Simulation summary

formula	system	theory	remark	core-level C 1s binding-energy shift (relative to C bonded to 3 H and C in gaseous Pt(MeCp)Me3) [eV]	initial-state part of the C 1s shift (relative to C bonded to 3 H and C in gaseous Pt(MeCp)Me3) [eV]	final-state (screening) part of the C 1s shift (relative to C bonded to 3 H and C in gaseous Pt(MeCp)Me3) [eV]
bare β-Si3N4(0001)	C atom (in C8H12Pt; bonded to 2 H and C, and to Si of the surface) of reacted Pt(MeCp)Me3 (split into C9H15Pt (on N and Si) and H (on N)), coverage 0.67 per nm²	r²SCAN ΔSCF on r²SCAN+rVV10 geometries	not checked against measurements; the surface is metastable, as it has a lower form; other products may be lower	-0.52	1.14	-1.66